compound; space group; case; method; remark; result
Mn3GeC; I4/mcm, tetragonal; -; HSE12s; doubtful: the result may owe much to the strain of another method's geometry; "electronic density of states near the Fermi level (within about 0.4 eV) 0.539 states/eV per atom; spin polarisation in the vicinity of the Fermi level -31.12 %; highest spin magnetic moment among all atomic sites 3.609 μB"
Cs2PbPdCl6; Fm-3m, cubic; substitutional Pt on the Pd site, on 1 of 4 sublattice sites; hybrid DFT (HSE06); -; electronic density of states near the Fermi level (within about 0.4 eV) 0.329 states/eV per atom
CaRuPtSi2; I-4m2; neutral Ru-on-Pt antisite, 25-atom cell; DFT (r2SCAN); -; electronic density of states near the Fermi level (within about 0.4 eV) 0.357 states/eV per atom
Hf2TiSi2; P4/mbm, tetragonal; -; optB88-vdW; -; electronic density of states near the Fermi level (within about 0.4 eV) 0.799 states/eV per atom
WRuCu2Al6; C2; Au substituting for Cu (14-fold site), 1 in 6; DFT (PBEsol); -; electronic density of states near the Fermi level (within about 0.4 eV) 0.462 states/eV per atom
perovskite LaTiO3; Pnma, orthorhombic; substitutional Pt on the Ti site, on 1 of 8 sublattice sites; hybrid DFT (HSE06); -; electronic density of states near the Fermi level (within about 0.4 eV) 0.180 states/eV per atom
Sc4Rh7Ge6; Im-3m, cubic; substitutional Bi on the Ge site, Bi doping level: 8.33%; mBEEF; -; electronic density of states near the Fermi level (within about 0.4 eV) 0.396 states/eV per atom
LaZr2Ir2; I4/mmm; neutral La-on-Zr antisite, 25-atom cell; DFT (PBEsol); -; electronic density of states near the Fermi level (within about 0.4 eV) 0.753 states/eV per atom
MgCu4Bi; F-43m, cubic; -; hybrid DFT (HSE06); doubtful; electronic density of states near the Fermi level (within about 0.4 eV) 0.300 states/eV per atom
Ba2Mg4InGa3; P-4m2, tetragonal; -; optB88-vdW; -; electronic density of states near the Fermi level (within about 0.4 eV) 0.639 states/eV per atom
Cs4AsI; R-3m, rhombohedral; -; DFT (PBEsol); -; electronic density of states near the Fermi level (within about 0.4 eV) 0.592 states/eV per atom
TiTa2Nb5; I4/mmm; neutral Ti-on-Nb antisite (next to 8 Nb), 32-atom cell; r2SCAN+rVV10+SOC; -; electronic density of states near the Fermi level (within about 0.4 eV) 1.487 states/eV per atom
FeNiGa6; Pmn21, orthorhombic; -; SCAN+rVV10; -; electronic density of states near the Fermi level (within about 0.4 eV) 0.319 states/eV per atom
Sc4AuZnGa2; R-3m, rhombohedral; neutral Sc-on-Au antisite, 32 atoms/cell; v2-sregTM; -; electronic density of states near the Fermi level (within about 0.4 eV) 0.854 states/eV per atom
Mg14NiSn; Amm2, orthorhombic; -; hybrid DFT (HSE06); -; electronic density of states near the Fermi level (within about 0.4 eV) 0.331 states/eV per atom
Mg3Ag4Al; R-3m, rhombohedral; substitutional Zn on the Al site, on 1 of 4 sublattice sites; DFT (r2SCAN); -; electronic density of states near the Fermi level (within about 0.4 eV) 0.258 states/eV per atom
Mg7Sb; P-6m2, hexagonal; substitutional In on the Mg site (site 2 of 3), on 1 of 42 sublattice sites; DFT (PBEsol); -; electronic density of states near the Fermi level (within about 0.4 eV) 0.401 states/eV per atom
SrAgVTe3; P21/m, monoclinic; neutral vanadium-on-Ag antisite, 24 atoms/cell; DFT (PBEsol); -; "electronic density of states near the Fermi level (within about 0.4 eV) 0.493 states/eV per atom; spin polarisation in the vicinity of the Fermi level 88.57 %; net magnetic moment of the simulation cell (spin only) 12 μB; highest spin magnetic moment among all atomic sites 2.304 μB"
Zr4Ag; I4/mmm, tetragonal; neutral native Zr interstitial, 25 atoms/cell; hybrid DFT (HSE06); -; electronic density of states near the Fermi level (within about 0.4 eV) 0.799 states/eV per atom
IrCo2Ga; F-43m; -; WC; -; "electronic density of states near the Fermi level (within about 0.4 eV) 1.062 states/eV per atom; spin polarisation in the vicinity of the Fermi level -63.61 %; highest spin magnetic moment among all atomic sites 1.735 μB"
Y4Ga2O; P21/m; -; DFT (PBEsol); -; electronic density of states near the Fermi level (within about 0.4 eV) 0.628 states/eV per atom
Ag3CuIn; Pnma, orthorhombic; -; vdW-DF2; -; electronic density of states near the Fermi level (within about 0.4 eV) 0.269 states/eV per atom
Ni2Au3CuSn6; P-3m1, trigonal; neutral Au-on-Sn antisite (site 3 of 3), 36 atoms/cell; HSE12s; -; electronic density of states near the Fermi level (within about 0.4 eV) 0.316 states/eV per atom
Ta4AlC3 MAX phase; -; substitutional Fe on the Ta site (3-fold site), Fe doping level: 12.5%; DFT (PBEsol); -; electronic density of states near the Fermi level (within about 0.4 eV) 0.261 states/eV per atom